At the PET-OMat-S (machine-learned potential) level, MoMnB4 in Pmmm shows a formation enthalpy of -0.27 eV per atom.

At the PBEsol level, Mg2Bi2O7 in C2/m shows a formation enthalpy of -1.45 eV per atom.

According to PBE, Tb2FeB2 in Cmc21 has a formation enthalpy of -0.13 eV per atom.

According to PBE+D3, InGaNAs in P3m1 (remark: doubtful: it includes the strain energy of another functional's geometry) has a formation enthalpy of 0.19 eV per atom.

Experiment gives ThSi2 (P6/mmm) a formation enthalpy of -174.1 kJ/mol (hexagonal, 298 K). According to r2SCAN+SOC, ThSi2 in P6/mmm has a formation enthalpy of -0.63 eV per atom.

At the PET-OMat-S (machine-learned potential) level, Sn3S2Se in P2/m shows a formation enthalpy of -0.42 eV per atom.

At the LDA level, MnCoNi6 in P4/mmm (remark: doubtful: it includes the strain energy of another functional's geometry) shows a formation enthalpy of 0.01 eV per atom.

According to r2SCAN, Ga4NP2As in R3m (remark: doubtful: it includes the strain energy of another functional's geometry) has a formation enthalpy of -0.32 eV per atom.

At the PBE+U level, La3MnO6 in Cmc2_1 shows a formation enthalpy of -3.38 eV per atom.

According to LDA, ZnGaPS in R3m has a formation enthalpy of -0.63 eV per atom.

At the LDA level, CoNiGeSi in P4mm (remark: doubtful: it includes the strain energy of another functional's geometry) shows a formation enthalpy of -0.39 eV per atom.

According to PET-MAD-S 1.6 (machine-learned potential), Ga5AlN4P2 in P3m1 has a formation enthalpy of -0.50 eV per atom.

At the LDA level, Sn2ZnO3 in P4/nmm shows a formation enthalpy of -1.33 eV per atom.

In experiments on ZrH2 (I4/mmm), the formation enthalpy is -169 kJ/mol (single crystal, 298 K). According to r2SCAN, ε-zirconium dihydride has a formation enthalpy of -0.64 eV per atom.

According to AM05, In3Al2BAs6 in Cm has a formation enthalpy of -0.13 eV per atom.

According to PET-OMat-S (machine-learned potential), Fe5Pd2PtNi2 in P4mm has a formation enthalpy of -0.08 eV per atom.

According to SevenNet-0 (machine-learned potential), PbMgFeH6 in F-43m has a formation enthalpy of -0.06 eV per atom.

According to PBEsol, Sr2RuFeO6 in P4/mmm has a formation enthalpy of -1.99 eV per atom.

At the PBEsol level, MgNi2Si in P6_3/mmc shows a formation enthalpy of -0.48 eV per atom.

At the LDA level, InNbCGe in R3m (remark: doubtful: it includes the strain energy of another functional's geometry) shows a formation enthalpy of 0.42 eV per atom.

According to rev-vdW-DF2, Sc4GeTe7 in P-3m1 has a formation enthalpy of -1.00 eV per atom.

At the PET-OMat-S (machine-learned potential) level, CoIr in P4mm shows a formation enthalpy of 0.05 eV per atom.

At the r2SCAN+rVV10 level, Ti2S2SeTe in P3m1 (remark: doubtful: it includes the strain energy of another functional's geometry) shows a formation enthalpy of -1.32 eV per atom.

At the revPBE level, MgY2NiLi in Cmmm shows a formation enthalpy of -0.18 eV per atom.

At the PET-OMAD-S (machine-learned potential) level, BaCu2Se2 in I4/mmm shows a formation enthalpy of -0.88 eV per atom.

At the RPBE level, WSiC2 in P3m1 (remark: doubtful: it includes the strain energy of another functional's geometry) shows a formation enthalpy of 0.22 eV per atom.

At the SevenNet-l3i5 (machine-learned potential) level, MoZr2N3 in P-3m1 shows a formation enthalpy of -1.14 eV per atom.

According to LDA, ZrVS4 in P-3m1 (remark: doubtful: it includes the strain energy of another functional's geometry) has a formation enthalpy of -1.28 eV per atom.

According to PBE, Ti5FeSn3 in P6_3/mcm has a formation enthalpy of -0.35 eV per atom.

At the PBE level, PtMn in P4/mmm (remark: doubtful: it includes the strain energy of another functional's geometry) shows a formation enthalpy of -0.54 eV per atom.

At the PET-OMAD-S (machine-learned potential) level, Sr2BN2Cl in R-3m shows a formation enthalpy of -1.55 eV per atom.

At the PBEsol level, Cd4SnSeTe4 in R3m shows a formation enthalpy of -0.31 eV per atom.